Simulation summary

| compound | symmetry | system | theory | remark | energy of formation [eV] |
|---|---|---|---|---|---|
| CSiTi2 | Pmm2 | neutral vacant Si site, under +0.8% of biaxial strain in the (001) plane (on the ordered crystal's own axes), 32-atom cell, from the pure elements | DFT-PBEsol | - | 2.10 |
| Si4TiZr | Amm2 | neutral vacant Ti site, 30-atom cell, from the pure elements | DFT-PBEsol | - | 2.99 |
| GeMg2O6Ti | R3 | neutral antisite Ti on the Mg sublattice (site 1 of 2), 40-atom cell, from the pure elements | MACE-MPA-0+D3(BJ) (machine-learned potential) | - | -0.32 |
| Mo2N5W3 | P-6m2 | neutral interstitial O, 40-atom cell, from the pure elements | DFT-PBE | doubtful: it includes the strain energy of another functional's geometry | 1.23 |
| ferroelectric LiO3Ta | R3c | neutral vacant O site, 40-atom cell, from the pure elements | MACE-MPA-0+D3(BJ) (machine-learned potential) | - | 6.58 |
| MoSi6W2 | C222 | neutral vacant W site, 36-atom cell, from the pure elements | DFT-r2SCAN | doubtful: it includes the strain energy of another functional's geometry | 2.53 |
| PtRu2 | R32 | neutral antisite Ru on the Pt sublattice, 24-atom cell, Pt-rich | DFT-r2SCAN | - | -0.45 |
| Li4Na2HgPb | P4/mmm | neutral Hg vacancy, 32-atom cell, from the pure elements | DFT-r2SCAN | - | 1.29 |
| chalcopyrite LiInTe2 | I-42d | neutral Li-on-In antisite, 32-atom cell, from the pure elements | DFT-PBEsol | doubtful | 1.28 |
| ZrVC2 | P4/mmm | neutral C vacancy (next to 4 V and 2 Zr), under +1.5% of biaxial strain in the (001) plane, 32-atom cell, from the pure elements | PET-MAD-S 1.6 (machine-learned potential) | - | -0.17 |
| SiO2 | C2 | neutral O vacancy (site 2 of 5), 36-atom cell, O-rich | RPBE | doubtful: it includes the strain energy of another functional's geometry | 4.79 |
| cubic Laves phase Al2Y | - | neutral vacant Y site, 48-atom cell, Y-rich | DFT-PBE | - | 2.41 |
| Zr2TiN3 | P2/m | neutral Ti vacancy, 24-atom cell, from the pure elements | DFT-PBEsol | - | 3.16 |
| In3P2Sb | I-4m2 | neutral vacant In site (next to 2 P and 2 Sb), 30-atom cell, from the pure elements | DFT-PBEsol | - | 2.21 |
| AlGaP2 | R3m | neutral vacant Al site, 28-atom cell, from the pure elements | DFT (LDA) | doubtful: it includes the strain energy of another functional's geometry | 3.23 |
| BGaNSb | R3m | neutral vacant B site, 28-atom cell, from the pure elements | rev-vdW-DF2 | - | -0.34 |
| L11 PtCu | R-3m | neutral N interstitial, 32-atom cell, Cu-rich | DFT-PBEsol | doubtful: it includes the strain energy of another functional's geometry | 2.26 |
| WC-type NTa | - | neutral interstitial H, 36-atom cell, N-rich | MACE-MPA-0 (machine-learned potential) | - | 0.48 |
| Cd7S5Se2 | R3m | neutral vacant Cd site (site 4 of 7), 42-atom cell, from the pure elements | DFT-PBE | - | 4.01 |
| chalcopyrite As2MgSi | - | neutral antisite Si on the Mg sublattice, 32-atom cell, from the pure elements | MACE-MPA-0 (machine-learned potential) | - | 1.94 |
| PbSSeSn | R3m | neutral vacant S site, 28-atom cell, from the pure elements | DFT (LDA) | doubtful: it includes the strain energy of another functional's geometry | 2.48 |
| In3Al2P5 | Imm2 | neutral P vacancy (site 1 of 3), 30-atom cell, from the pure elements | DFT-PBEsol | - | 2.86 |
| 2H-MoTe2 | P6_3/mmc | neutral vacant Mo site, 24-atom cell, Te-rich | rev-vdW-DF2 | doubtful | 2.16 |
| Mo2SSe3 | P3m1 | neutral antisite S on the Se sublattice (site 1 of 3), 24-atom cell, from the pure elements | MS2 | doubtful: it includes the strain energy of another functional's geometry | -0.35 |